First-principles data

AgCdAl8 in P4mm
functional: DFT (r2SCAN)
energy of formation: 0.02 eV/atom